Calculations on monoclinic La2Pd2Au3 (#12) with HSE yield a density of states within about 0.2 eV of the Fermi energy of 0.358 states/eV per atom.
Calculations on the (11-20) surface of rhombohedral LaScSe2 (#166) (7.9 Å film) with HSE12s yield a density of states within about 0.2 eV of the Fermi energy of 0.539 states/eV per atom.
Calculations on tetragonal Pt2Ni (#139) with rVV10 yield a density of states within about 0.2 eV of the Fermi energy of 1.363 states/eV per atom, an average Fermi velocity of 3.600 10⁵ m/s, a spin polarization ratio near the Fermi energy of -45.17 %, a largest atomic spin magnetic moment of 0.867 μB and an orbital magnetic moment μ_L of the most magnetic species of 0.011 μB.
Calculations on the (11-20) surface of trigonal HfZrSbAs (#164) (9.7 Å film) with GGA-PBEsol yield a density of states within about 0.2 eV of the Fermi energy of 0.529 states/eV per atom.